{"compound": "Zr6InC", "space_group": "R-3", "system": "(11-20) surface, 8.5 Å film", "method": "HSE06 hybrid DFT", "remark": "doubtful: it includes the strain energy of another functional's geometry", "γ_surf [J m⁻²]": 1.78}
{"compound": "MgBeCd2Te4", "space_group": "Cm", "system": "(010) surface, 11.0 Å film", "method": "MS1", "remark": "doubtful: it includes the strain energy of another functional's geometry", "γ_surf [J m⁻²]": 0.23}
{"compound": "CaIrNiP2(100) surface", "space_group": "No. 119", "system": "3.9 Å thick", "method": "TM", "remark": "doubtful: it includes the strain energy of another functional's geometry", "γ_surf [J m⁻²]": 1.33}
{"compound": "YPdAuIn(110) surface", "space_group": "No. 216", "system": "9.6 Å thick", "method": "r2SCAN meta-GGA", "γ_surf [J m⁻²]": 1.05}
{"compound": "Y2IrSi2(010) surface", "space_group": "No. 12", "system": "8.3 Å thick", "method": "DFT (PBEsol)", "γ_surf [J m⁻²]": 1.86}
{"compound": "Ba4Rh2AuZn", "space_group": "P-6m2", "system": "(11-20) surface, 4.5 Å film", "method": "DFT-LDA", "remark": "doubtful: it includes the strain energy of another functional's geometry", "γ_surf [J m⁻²]": 0.80}
{"compound": "LaRuNiGa2(100) surface", "space_group": "No. 129", "system": "4.3 Å thick", "method": "r2SCAN+rVV10", "γ_surf [J m⁻²]": 1.32}
{"compound": "Nb2W", "space_group": "I4/mmm", "system": "(001) surface, 14.6 Å film", "method": "HSE03", "remark": "doubtful: it includes the strain energy of another functional's geometry", "γ_surf [J m⁻²]": 2.61}